Calculated properties

According to r2SCAN meta-GGA, HoVB4 [Pbam] has an EFG tensor eigenvalue Vzz for V of 5.61 ×10²¹ V/m², an asymmetry parameter of the electric field gradient at V of 0.88, an abs(CQ) for V of 7.06 MHz and a highest NQR transition frequency for V of 1.39 MHz. According to r2SCAN meta-GGA, TaHfAs [Pnma] has a closest Ta–As contact distance of 2.60 Å and a closest Hf–As contact distance of 2.75 Å. At the r2SCAN+rVV10 shifted to the HSE06 gap level, NpCsGe₂Br₈ [R-3] shows a long-wavelength refractive index of 1.94, an electronic dielectric constant of 3.77, a n at 589 nm of 2.01, a long-wavelength Δn of 0.074, a birefringence at 589 nm of 0.100 and an Abbe coefficient of 20. At the r2SCAN meta-GGA level, PaScAgS₄ [Imma] shows a 3p orbital population per S atom (occupied states) of 4.7 and an occupied S 3p band center relative to the valence band maximum of -3.81 eV. At the r2SCAN+rVV10 level, TcCs₃N₃ [C2/m] shows an EFG tensor eigenvalue Vzz for Tc of -8.50 ×10²¹ V/m², an asymmetry parameter of the electric field gradient at Tc of 0.68, an abs(CQ) for Tc of 26.5 MHz and a highest NQR transition frequency for Tc of 4.25 MHz. At the r2SCAN meta-GGA level, Al₃ZnY₃Ge₂ [P-62m] shows an imaginary part of the dielectric constant due to interband transitions at 0.5 eV of 26, an imaginary part of the dielectric constant due to interband transitions at 0.75 eV of 18, an imaginary part of the dielectric constant due to interband transitions at 1 eV of 27, an imaginary part of the dielectric constant due to interband transitions at 1.25 eV of 26, an imaginary part of the dielectric constant due to interband transitions at 1.5 eV of 32 and an imaginary part of the dielectric constant due to interband transitions at 2 eV of 27. According to r2SCAN+rVV10, Mo₆AuTe₆ [C2/m] has a calculated band gap in the presence of spin-orbit coupling of 0.00 eV. At the r2SCAN meta-GGA level, Ca2Pt4GaAl3 [P-4m2] shows a R at λ = 450 nm of 55 %, a R at λ = 550 nm of 63 %, a R at λ = 633 nm of 69 % and a R at λ = 650 nm of 70 %. At the r2SCAN meta-GGA level, Hf2ZnIn [P4/mmm] shows a N(EF) with SOC of 0.70 per eV per atom. According to r2SCAN meta-GGA, ErAl [Pbcm] has a formation enthalpy of -0.5 eV/atom. At the r2SCAN meta-GGA level, Co5Si [Cmmm] shows a volume of 11 Å³ per atom. At the r2SCAN meta-GGA level, ZrAgGaAl [Pmmm] shows a zirconium 4d density of states at the Fermi energy per eV per zirconium atom of 0.79, a silver 4d density of states at the Fermi energy per eV per silver atom of 0.069, a gallium 4s density of states at the Fermi energy per eV per gallium atom of 0.010, a gallium 4p density of states at the Fermi energy per eV per gallium atom of 0.17 and an aluminum 3p density of states at the Fermi energy per eV per aluminum atom of 0.18.